First-principles data

We ran HSE06@PBE on CuAu-ordered GaAlN2 (space group P-4m2) and found that its computed smallest direct gap is 4.372 eV.
We ran PET-OMat-S (machine-learned potential) on Ti2V2Si3Ni (space group Pm) and found that its formation energy is -0.52 eV per atom.
We ran DFT (r2SCAN) on TaWMo2P4 (space group Pmm2) (+0.8% isotropic strain within the (001) plane) and found that its density of states within about 0.2 eV of the Fermi level is 0.360 states/eV per atom, its energy relative to the unstrained cell is 2.714 meV/atom and its mean in-plane stress, positive in tension is 3.715 GPa.
When a nanosheet of HfZrTiS6 is calculated with DFT (LDA), the hole mass (harmonic mean over directions) is 0.192 m_e.
When ordered Ge0.5Si0.5C (space group P3m1) (P3m1 chemical order, 38% hetero-pairs) is calculated with DFT-PBEsol, the formation energy is 0.08 eV per atom.
When ordered Zr0.5Hf0.5O2 (space group P-4m2) (lattice parameters set to ZrTiO4 values) is calculated with WC, the computed smallest direct gap is 4.378 eV.
We ran MACE-MPA-0 (machine-learned potential) on CaZrO3 (space group P4mm) (remark: doubtful: it relaxed to a cell whose proportions differ from the given one's by over 8%) and found that its elastic constant C11 is 163.0 GPa, its elastic constant C12 is 46.29 GPa, its elastic constant C13 is 60.03 GPa, its elastic constant C33 is 55.05 GPa and its elastic constant C44 is -224.6 GPa.
We ran GW (G0W0 from PBE) on Ti2GeO6 (space group C222) and found that its computed band gap is 6.12 eV.
When Be3InPBi2 (space group P-6m2) is calculated with DFT (r2SCAN), the volume is 21.9 Å³ per atom.
When wolframite-type scandium tantalate (space group P2/c) (-1.5% isotropic strain within the (001) plane) is calculated with BLYP, the energy relative to the unstrained cell is 4.933 meV/atom and the mean in-plane stress, positive in tension is -4.452 GPa.
When Mo4FeS8 (space group F-43m) is calculated with PET-OMat-S (machine-learned potential), the formation energy is -0.70 eV per atom.
We ran DFT (r2SCAN) on germanium-II (remark: doubtful: it includes the strain energy of another functional's geometry) and found that its energy relative to the lonsdaleite structure is 334.3 meV/atom.
We ran PBE0 on LuAgV4O12 (space group P-1) (+1% isotropic strain within the (001) plane) and found that its computed band gap is 3.54 eV.
When Ni2InSb (space group Immm) (at 8 GPa) is calculated with DFT-PBE (remark: without LO-TO splitting), the highest zone-center phonon is 164 cm⁻¹.
When CuAlCr4S8 (space group F-43m) is calculated with DFT-PBEsol, the magnetic moment is 0.86 μB per atom.
When TlGaBi2 (space group P4/mmm) is calculated with DFT-PBEsol (remark: doubtful: the k-mesh, or the interpolation on it, may be too coarse), the density of states within about 0.2 eV of the Fermi level is 0.454 states/eV per atom and the mean Fermi velocity is 6.331 10⁵ m/s.
When ordered Zr0.75Hf0.25O2 (space group P-43m) is calculated with DFT (r2SCAN), the formation energy is -3.79 eV per atom.
We ran MACE-MPA-0 (machine-learned potential) on Hf3GeO8 (space group P4/mmm) and found that its volume is 10.5 Å³ per atom.
We ran MACE-MPA-0 (machine-learned potential) on In2GaAlO6 (space group R3) (remark: without LO-TO splitting) and found that its highest zone-center phonon is 629 cm⁻¹.
We ran DFT (LDA) on TaVS5 (space group Pm) and found that its formation energy is -0.67 eV per atom.
We ran MEAM (force field) on palladium and found that its highest zone-centre vibration of the computed cell is 202.1 cm⁻¹.
When TaSiC2 (space group P3m1) (P3m1 chemical order, 12% hetero-pairs) is calculated with TPSS (remark: doubtful: it includes the strain energy of another functional's geometry), the formation energy is -0.09 eV per atom.
When Pd5NiSi3 (space group Amm2) is calculated with MACE-MPA-0 (machine-learned potential), the formation energy is -0.62 eV per atom.
We ran DFT-PBEsol on CaHgF3 (space group R3c) and found that its formation energy is -2.58 eV per atom.
When Pb2Zn2S3Te (space group P3m1) is calculated with hybrid DFT (HSE06), the computed smallest direct gap is 2.103 eV.
When Cs2YAsSe (space group P-6m2) ((0001)-plane biaxial strain: +2%, cell clamped out of plane) is calculated with PBE0 (remark: doubtful: the step to a band edge, which was taken from another method's bands, may not hold here), the computed band gap is 1.12 eV.
When Hg2Sb2Te5 (space group P-3m1) (-2% biaxial strain in the (0001) plane) is calculated with DFT (LDA), the computed band gap is 0.00 eV.
We ran DFT (LDA) on VMoSe3Te (space group P3m1) and found that its volume is 20.3 Å³ per atom.
When HfWC2 (space group R-3m) (under uniaxial strain of +2% in the [1-100] direction) is calculated with DFT-PBE, the lattice constant a is 3.219 Å, the lattice constant c is 15.52 Å, the density is 13.99 g/cm³, the mean distance to the nearest neighbour is 2.230 Å, the shortest distance from C to its first shell of neighbours is 2.211 Å and the longest distance from C to its first shell of neighbours is 2.306 Å.
We ran DFT-PBE on HfZrB2 (space group P4/mmm) and found that its bulk modulus is 168 GPa.
When ordered Sn0.25Ge0.75Se (space group Pm) is calculated with DFT (LDA), the volume is 22.9 Å³ per atom.
When Co4NiSi10 (space group R-3m) (+4.5% shear strain between [1-100] and [0001]) is calculated with SCAN, the density of states within about 0.4 eV of the Fermi level is 0.278 states/eV per atom.